Simulation summary

compound; symmetry; theory; result
tetragonal ScCo2P2; I4/mmm; r2SCAN; resistivity times mean free path along worst axis 21.5 ×10⁻¹⁶ Ω m²
CoPd; Cmmm; r2SCAN; "resistivity times mean free path along worst axis 12.6 ×10⁻¹⁶ Ω m²; spin polarisation of current 64 %"